compound, symmetry, experiment, theory, result
AgZn4Ga, C2/m, -, r2SCAN, bulk modulus K 69 GPa
Zr4AlC3, P6_3/mmc, -, r2SCAN, 450 nm reflectance 46 %; 550 nm reflectance 46 %; 633 nm reflectance 50 %; 650 nm reflectance 50 %
α-uranium oxytetrafluoride, -, -, r2SCAN, NN U–O separation 1.76 Å; NN U–F separation 1.95 Å
La2Ni4InGa, P-3m1, -, r2SCAN, occupation n_5s per In atom 1.2; occupied In 5s band center relative to the Fermi level -6.52 eV; occupation n_5p per In atom 2.4; occupied In 5p band center relative to the Fermi level -2.76 eV; occupation n_4s per Ga atom 1.2; occupied Ga 4s band center relative to the Fermi level -7.02 eV
TmAlGe, Cmcm, -, r2SCAN, mean Bader atomic volume of thulium 16.1 Å³; mean Bader atomic volume of aluminum 14.5 Å³; mean Bader atomic volume of germanium 27.7 Å³
rhombohedral alite (tricalcium silicate), -, -, r2SCAN, electron effective mass m_n* (density of states) 0.52 m_e; conduction band effective density of states N_c at 300 K 9.4e+18 cm^-3; ΔE to next CB 1.35 eV; effective mass of a hole (m*_h) 7.7 m_e; hole density-of-states effective mass 11 m_e; effective density of states in the valence band at 300 K 8.9e+20 cm^-3
Sc5Cu2Bi, I4/mcm, -, r2SCAN, 450 nm reflectance 34 %; 550 nm reflectance 38 %; 633 nm reflectance 46 %; 650 nm reflectance 47 %
Ag2Cr2VS6, C2/m, -, r2SCAN, NN V–S separation 2.28 Å; NN Cr–S separation 2.34 Å; NN Ag–S separation 2.36 Å
Ba2SrTcO6, P2_1/c, -, r2SCAN, Tc magnetic moment 0.55 μ_B
Sc4Co2Rh, R-3m, -, r2SCAN, (ρλ)_max (worst transport axis) 35.3 ×10⁻¹⁶ Ω m²
KFeMo2O8, C2/c, KFeMo2O8 (P-3c1): density 3.48 g/cm³ (X-ray density), r2SCAN+U, shear modulus 13.0 GPa; elastic modulus (E) 33.7 GPa; lateral contraction ratio ν 0.30; mass density 3.47 g/cm^3; incompressibility K 19.9 GPa; universal elastic anisotropy index 8.0
BaSiO3, C2/c, -, r2SCAN, ΔE(VB1–VB2) 0.00 eV